Simulation summary

Cs2AlVTe4 in C2, #5 was studied in HSE06 (remark: doubtful), where its harmonic mean of the directional hole effective masses equals 3.192 m_e.
Within LDA, L12 TiAl3 in Pm-3m, #221 (uniaxially strained by +1% along [110]) is found to have a minimum optical phonon frequency ω_min at the Γ point (imaginary modes negative) of 261.4 cm^-1.
CsK2InCl6 in R3, #146 ((0001) biaxial strain, ε = +2%) was studied in r2SCAN, where its E(ε) − E(0) equals 1.969 meV atom⁻¹ and its half-trace of the in-plane stress tensor (compression negative) equals 0.451 GPa.
Within Stillinger-Weber (force field), HgZn3Se2Te2 in Cm, #8 is found to have a bulk modulus of 62 GPa.
BaNiZnBr6 in P312, #149 was studied in RS-DDH, where its theoretical VBM–CBM gap equals 4.1 eV.
Within PBEsol, Mg2Cd2Se3S in P1, #1 (remark: doubtful) is found to have an εs of 12.
Within r2SCAN, Cu2InGaSe4 in I-4, #82 (uniaxially strained by +2% along [110]) is found to have a cell parameter along the c axis of 11.26 Å, a density of 5.580 g cm⁻³, an average nearest-neighbor distance ⟨dNN⟩ of 2.444 Å, a minimum first-shell coordination distance d_min of Ga of 2.441 Å, a maximum distance from Ga to its first-shell neighbors of 2.450 Å and a mean transverse strain ε_trans of -0.613 %.
BaPd2Sn in R-3m, #166 was studied in PBEsol, where its density of states within about 0.2 eV of the Fermi energy equals 0.602 states/eV per atom, its average band velocity magnitude at EF equals 5.885 10⁵ m/s, its G_VRH equals 24.13 GPa, its E_VRH equals 63.79 GPa, its elastic stiffness c11 equals 128.5 GPa and its elastic stiffness c12 equals 58.48 GPa.
ordered Hg0.25Cd0.75Se in P-43m, #215 was studied in r2SCAN, where its mean atomic volume equals 29 Å³ per atom.
Within revTPSS, L12 Ni3Sn is found to have a density of states within about 0.2 eV of the Fermi energy of 0.672 states/eV per atom and an average band velocity magnitude at EF of 1.526 10⁵ m/s.
Within GW (G₀W₀@HSE06), KSrAs in F-43m, #216 (with the lattice vectors of KSrP) is found to have a theoretical VBM–CBM gap of 2.3 eV.
WVO4 in Imm2, #44 was studied in PBEsol (remark: without LO-TO splitting), where its highest-frequency Γ mode without LO–TO splitting equals 774 cm^-1.
Within PBEsol, BaPtAs2 in P2/m, #10 is found to have a minimum optical phonon frequency ω_min at the Γ point (imaginary modes negative) of 76.20 cm^-1, a λ of 0.176 and an electronic mean free path at T = 300 K of 19.02 nm.
Within PBEsol+SOC, Heusler ScPd2Sn (uniaxially strained by +1% along [001]) is found to have a density of states within about 0.2 eV of the Fermi energy of 0.489 states/eV per atom and an average band velocity magnitude at EF of 4.866 10⁵ m/s.
NbTe2 in R3m, #160 was studied in rVV10, where its density of states within about 0.2 eV of the Fermi energy equals 1.025 states/eV per atom and its average band velocity magnitude at EF equals 2.359 10⁵ m/s.
Within HSE06, Hf2ZrVN2 in Pm, #6 is found to have a density of states within about 0.2 eV of the Fermi energy of 0.322 states/eV per atom.
MnS2 in R-3m, #166 was studied in PBEsol+DMFT, where its maximum PM-phase persistent d-shell moment equals 3.148 μB and its largest instantaneous d-shell magnetic moment equals 3.383 μB.
Within PBEsol, GeCu in P63/mmc (remark: doubtful) is found to have an average band velocity magnitude at EF of 10.17 10⁵ m/s.
Within PET-OMat-S (machine-learned potential), SiCN2 in Pmn21, #31 is found to have a bulk modulus of 238 GPa.
Cd3SnSeTe3 in R3m, #160 was studied in HSE06, where its theoretical Eg (direct) equals 1.413 eV.
Ba2GaAl in R3m (+1.5% biaxial strain in the (0001) plane) was studied in r2SCAN, where its mean atomic volume equals 42 Å³ per atom.
Within AM05, HfSnGe2O8 in P2/m, #10 is found to have a theoretical Eg (direct) of 1.471 eV.
Zr3S4Te2 in P-3m1, #164 (at 6 GPa) was studied in v2-sregTM, where its density of states within about 0.2 eV of the Fermi energy equals 0.256 states/eV per atom.
Within AM05, VHfTaC3 in Imm2 is found to have a mean atomic volume of 11 Å³ per atom.